DFT results

| compound | symmetry | system | functional | remark | principal ²⁹Si hyperfine value (smallest in size) [MHz] | principal ²⁹Si hyperfine value (middle in size) [MHz] | principal ²⁹Si hyperfine value (largest in size) [MHz] |
|---|---|---|---|---|---|---|---|
| 4H-SiC | - | Si_C–Ti_Si center, 4H polytype, charge +1, spin 1/2, on the quasi-cubic site of C and the quasi-cubic site of Si, about C3v symmetry, nucleus: Si with 3 Si at 2.19 to 2.20 Å and 1 Ti at 2.49 Å, part of the defect and with the most spin | HSE06 | the isotropic part lacks core polarization | -72.3 | -72.3 | -229 |
| diamond cubic Si | Fd-3m | Au on Si's site next to Ge on Si's site, charge +1, spin 1, about Cs symmetry, nucleus: Si with 4 Si at 2.35 to 2.36 Å, 5.95 Å from the atom with the most spin, mean of 2 alike | HSE06 | the ground state is unsure; the isotropic part lacks core polarization | -6.67 | -6.91 | -14.1 |